NaKSeO4 (I-4) | GGA-PBEsol | bulk elastic modulus 24 GPa